formula; symmetry; theory; remark; result
AgSnO(PO4); C2/c; DFT (r2SCAN); -; E_form -1.79 eV atom⁻¹
Ba₃Ta₆Si₄O₂₆; P6̄2m, No. 189; DFT (r2SCAN); -; "one-dimensional r.m.s. amplitude of vibration of barium atoms at 0 K 0.038 angstrom; one-dimensional r.m.s. amplitude of vibration of tantalum atoms at 0 K 0.027 angstrom; one-dimensional r.m.s. amplitude of vibration of silicon atoms at 0 K 0.039 angstrom; one-dimensional r.m.s. amplitude of vibration of oxygen atoms at 0 K 0.058 angstrom"
β-RuP₄; P1̄, No. 2; r²SCAN+SOC; The undoped crystal's own electrons and holes change the coefficient by 10 μV/K or more up to 10¹⁸ per cm³ at 900 K, and the second set's often at heavier doping and lower temperature too. Those values hang on the gap, and on giving electrons and holes the same relaxation time. r2SCAN usually makes a gap too narrow. HSE06 gives these bands a gap of 1.92 eV; "electrical conductivity per relaxation time σ/τ of the undoped material in its most conductive direction at 900 K 0.0060 ×10¹⁸ per Ω m s; second-highest principal conductivity over scattering time at 900 K without doping 0.0036 ×10¹⁸ per Ω m s; undoped σ/τ along the least conducting axis at 900 K 0.0030 ×10¹⁸ per Ω m s"
K₂NiP₂; Cmcm, No. 63; DFT (r2SCAN); -; static dielectric constant 11.4